Simulation summary

1. Mg3Bi2 (trimagnesium dibismuthide) (#167), (0001) surface, 11.5 Å slab: r2SCAN CBM depth below vacuum 4.49 eV
2. BaCu5P2Pd (#123): r2SCAN lattice constant a 4.157 angstrom, cell parameter along the c axis 8.628 angstrom
3. AgRhF4 (Cmmm), Pd substituting for Rh, 25% Pd: LDA (remark: doubtful: the moment doesn't fit the electron count, so bands are partly filled on this k-mesh) M_tot per cell 0.836 μB, maximum spin magnetic moment on a single atom 0.554 μB
4. CrGa4 (#166), Co-for-Cr substitution (CoCr), 1-in-5 replacement: HSE06 average DOS within approximately ±0.4 eV of the Fermi level 0.217 states/eV per atom
5. ZnBr2 (zinc(II) bromide) (#122), (110) surface, 10.2 Å slab: SOGGA CBM depth below vacuum 3.88 eV
6. MnRhIrSi (F-43m): HSE06 theoretical energy band gap 0.00 eV
7. Fe2Pd6Ag, (001) film, about 8 Å thick (on the ordered crystal's own axes), with Ni for the outermost Fe: PBEsol WF 4.86 eV
8. GaPtV (#107), (100) surface, 9.7 Å slab: HISS average DOS within approximately ±0.2 eV of the Fermi level 0.325 states/eV per atom
9. Nb5S2 (#2), neutral C at an interstitial site (C_i), calculated in a cell of 28 atoms: PBEsol average DOS within approximately ±0.4 eV of the Fermi level 0.692 states/eV per atom
10. La2NiY (#62), (100) surface, 10.4 Å slab: MACE-MPA-0 (machine-learned potential) surface energy σ 0.90 J m⁻²
11. C3Mo2Ta2 (#12), (010) surface, 4.6 Å slab: r2SCAN (remark: doubtful) average DOS within approximately ±0.2 eV of the Fermi level 0.473 states/eV per atom
12. Bi5S7 (#12), neutral vacancy on the S sublattice (VS) (site 3 of 4), calculated in a cell of 36 atoms: HSE06 average DOS within approximately ±0.4 eV of the Fermi level 0.171 states/eV per atom